a-InGaZnO₄, H atom (of a hydroxyl; nearest O at 0.969 and 2.14 Å; its O has Ga at 1.98 Å (which has 5 O), In at 2.20 Å (6 O), Zn at 2.30 Å (5 O)) at interstitial H (charge +1; as a hydroxyl; nearest metals Zn at 2.5 Å, Ga at 2.5 Å, In at 2.6 Å, Zn at 2.6 Å and In at 2.9 Å)
functional: r2SCAN
remark: such values missed their lab check, which had only other elements; a learned potential made the glass; includes a lasting rearrangement of the glass
²H QCC (C_Q): 0.288 MHz
asymmetry parameter η of the electric field gradient tensor: 0.03

Cl/Si(100)-(2×1) (two Cl per dimer, one on each atom), recoil ejection of Cl from the surface, kick 50° from the outward normal at a random open azimuth to the Cl atom, which has 1 Cl-Si bond to the surface and is outermost, 1.18 nm² cell at 0 K, one trajectory after a recoil of 5.899 eV
functional: r2SCAN molecular dynamics
Cl rise (t = 16.68 fs): 0.54 angstrom
Cl rise (t = 39.2 fs): 1.03 angstrom
Cl rise (t = 68.08 fs): 1.51 angstrom
Cl rise (t = 99.98 fs): 2.04 angstrom
Cl rise (t = 129.4 fs): 2.51 angstrom
Cl rise (t = 162.96 fs): 3.05 angstrom